Computed values

TPSS run on ordered GaP0.2As0.8 (space group R3m), under biaxial strain of +1.5% in the (0001) plane, other dimensions fixed finished: conduction-band effective mass = 0.04 m₀
DFT (PBE) run on AlGaInP3 (space group Cm), 1 GPa finished: volume = 22.2 Å³/atom
PBE+U run on olivine lithium manganese(II) phosphate finished: magnetic moment = 0.00 μB/atom
LAK run on Fe2Ni3Pd2Ru (space group Pmm2), +1.5% equibiaxial strain in (010) finished: density of electronic states g(E) within roughly 0.2 eV on either side of the Fermi level = 0.493 states/eV per atom, degree of spin polarisation around EF = -40.43 %, largest atomic spin magnetic moment = 3.385 μ_B
r2SCAN meta-GGA run on TlBiO3 (space group Pbcm) finished: conduction-band effective mass = 0.44 m₀
SevenNet-0 (machine-learned potential) run on ordered Hf0.5Zr0.5O2 (space group R-3m) finished: enthalpy of formation = -3.41 eV atom⁻¹
r2SCAN meta-GGA run on BiCa2NbO6 (space group I4/m), at the lattice parameters of Sr2BiNbO6 finished: conduction-band effective mass = 0.63 m₀
LDA (VWN) run on SrPbTi2O6 (space group Pmm2) finished: calculated minimum direct energy gap = 2.153 eV
DFT (PBEsol) run on Ag2TaNbO6 (space group R3), +2.4% biaxial strain in the (11-20) plane, other dimensions held (remark: doubtful) finished: conduction-band effective mass = 0.83 m₀
DFT-LDA run on GeIrRuSi (space group P4mm) finished: density of electronic states g(E) within roughly 0.2 eV on either side of the Fermi level = 0.477 states/eV per atom, ⟨vF⟩ = 4.948 10⁵ m/s
DFT (PBE) run on 10H-ZnS (space group P63mc), at 1.5 GPa finished: hole effective mass (harmonic mean over directions) = 0.402 m₀ [lab value: ZnS (phase not stated) at ambient pressure: hole mass 0.59 m_e]
DFT (PBEsol) run on AsBPTl (space group R3m), -1% equibiaxial strain in (11-20) finished: ε⊥ (normal to the (11-20) plane) = 0.997 %